Calculated properties

| Compound | Case | Functional | Remark | Initial-state Ge 2p binding-energy shift (relative to the mean line inside the Ge) [eV] |
|---|---|---|---|---|
| GeO2 on (001)-oriented Ge | model's only Ge atom bonded to three O and one H in the amorphous GeO2 in a stack | PBEsol on HSE06 geometries | atoms' shifts narrowly missed their lab check; one small model of the interface; includes this model's interface dipole | -0.15 |